Computed values

We ran GAM on AgCa5 (P4/mmm) (remark: doubtful: it includes the strain energy of another functional's geometry) and found that its formation energy is -0.03 eV per atom.